At the DFT (PBEsol) level, orthorhombic RbAu (space group Cmcm) (wavelength: 633, thickness: 10) shows an integrated solar absorptance A_sol of an optically flat surface of 68 %, a visible light transmission (VLT) at 10 nm film thickness of 50 %, an energy width of the hyperbolic regime of 0.20 eV and a 633 nm reflectivity contrast between light polarizations of 30 points.
At the hybrid DFT (HSE06) level, trigonal LuGeTaO6 (space group P312) shows a computed bandgap of 5.07 eV.
According to DFT (r2SCAN), rhombohedral Pt3CuB (space group R3c) has a volume of 13.4 Å3/atom.
At the DFT (r2SCAN) level, cubic NaYS2 (space group Fd-3m) shows a net magnetization of 0.00 μB/atom.